Formula  Space group  System  Theory  Mean radial displacement of the defect's first coordination shell (positive outward) [Å]  Maximum change in position of a host atom [Å]
GeSi3O8  C2  neutral Si vacancy (site 1 of 2), 24-atom cell  DFT (PBEsol)  -0.224  0.527